Simulation summary

## clean Si(111)-(2×2) adatom reconstruction, reaction SnH4(g) → SnH3* + H* (dissociative adsorption; SnH3 goes to the Si adatom and H to the Si rest atom) at an adatom and the nearest rest atom (bare Si and bare Si), surface supercell of 1.54 nm²
HSE06-D3(BJ)//r2SCAN+rVV10 results
remark: r2SCAN+rVV10 missed its lab check on barriers; a barrierless path may exist; a lower path may exist; other bonds change too; the product isn't quite the equation's
barrier for the reverse reaction: 1.09 eV

## α-cristobalite SiO2(101) with 4.9 single silanols per nm², reaction O-H* + HfCp(NMe2)3 → O-Hf(NMe2)3* + CpH (first ligand exchange), 1.63 nm² cell
r2SCAN+rVV10 results
remark: this method missed its lab check on barriers; a higher saddle may lie on the way; other bonds change too
barrier for the back reaction of the adsorbed products: 1.23 eV

## bare Si0.5Ge0.5(100), with buckled dimers (p(2×2)), etch step (*Ge)2(*SiBr)GeBr → (*Ge)2GeBr2 + *Si (Br moving from its neighbour; once the site has reacted with 1 Br2), 1.22 nm² cell
rev-vdW-DF2//r2SCAN+rVV10 results
remark: r2SCAN+rVV10 missed its lab check on barriers; a higher saddle may lie on the way; one random arrangement of the alloy; other bonds change too; the product isn't quite the equation's; the saddle covers only a later part of the step; the saddle covers only part of the step
reverse activation barrier, Ea,rev: 0.13 eV

## H-terminated GaN(000-1) apart from the reaction site, reaction CH3* + H* → CH4(g) (recombinative desorption) at two neighbouring top atoms (N-CH3 and N-H), θ_H = 0.75 ML, cell area 1.05 nm²
r2SCAN+rVV10 results
remark: this method missed its lab check on barriers; a higher saddle may lie on the way; a spin crossing wasn't calculated; its electronic state is in doubt; the saddle covers only part of the step
barrier for the back reaction of the adsorbed products: 0.41 eV

## vacant O site near the boundary between non-crystalline Al2O3 and non-crystalline In3GaZn2O8, 1.4 Å into the amorphous Al2O3 from interface 2, total charge +2, reaction: H in the O vacancy + H on a nearby anion → the vacancy + H2
DFT (r2SCAN) results
remark: one path at one site in one model; the products have a lower arrangement; not checked against measurements
reverse energy barrier: 0.44 eV

## vicinal 4H-SiC(0001) surface with bilayer steps and H termination, reaction H* + H* → H2(g) (recombinative desorption) at two neighbouring atoms of a step's edge (C-H and C-H), surface supercell of 2.62 nm²
RPBE//r2SCAN+rVV10 results
remark: r2SCAN+rVV10 missed its lab check on barriers; a higher saddle may lie on the way; a spin crossing wasn't calculated; its electronic state is in doubt; the saddle covers only part of the step
barrier for the back reaction of the adsorbed products: 0.56 eV

## oxygen vacancy near the interface between a HfO2/SiO2 stack and Si0.75Ge0.25(001) strained to the silicon lattice, 0.7 Å into the amorphous SiO2 from interface 1, the upper (001) face of Si0.75Ge0.25 against SiO2, total charge 0, reaction: Si-Si + H2 → Si-H + H-Si
HISS results
remark: one path at one site in one model; not checked against measurements
reverse energy barrier: 2.67 eV

## Si₂O≡Si• centre near the interface of SiO2 on Si0.75Ge0.25(001) pseudomorphically strained to Si, 0.7 Å into the Si0.75Ge0.25 from interface 2, total charge -1, reaction: Si-H + H in a bond of the channel → bare Si + H2
HISS results
remark: one path at one site in one model; the bonds that change differ from those named; the products have a lower arrangement; the same calculation in HSE06 missed its lab check
reverse energy barrier: 0.26 eV
EFS − EIS: 0.96 eV